First-principles data

compound  space group  method  remark  result
Ga$_{7}$FeCu$_{8}$O$_{16}$  P1  HSEsol  the magnetic order is undecided  magnetization M 0.16 Bohr magnetons per atom
Sc3FeGe3  C2/m  DFT (r2SCAN)  -  G 64 GPa; E-modulus 158 GPa